GGA-PBEsol gives KFeAgF6(100) (C2) (5.9 Å film) a conduction band minimum below the vacuum level of 6.38 eV.
rVV10 gives an atomically thin sheet of Sb4S2SeTe3 (Cm) (1 layer) (remark: doubtful) a conduction band minimum below the vacuum level of 5.25 eV.
WC gives strontium selenite(001) (P2_1/m) (6.2 Å film) a conduction band minimum below the vacuum level of 0.50 eV.
DFT-LDA predicts that InGaSSe(100) (Pmn2_1) (7.7 Å film) has a conduction band minimum below the vacuum level of 4.70 eV.